First-principles data

orthorhombic perovskite scandium orthoaluminate; r²SCAN's harmonic phonons, and in part a learned potential's expansion of a structure that it relaxed and DFT didn't; zero-point renormalisation (ZPR) of the bandgap using r2SCAN phonons: -682 meV; band-gap shift ΔEg at 300 K from the static-lattice value, using r2SCAN phonons: -764 meV; temperature coefficient of the bandgap dE_g/dT around 300 K using r2SCAN phonons: -0.594 meV/K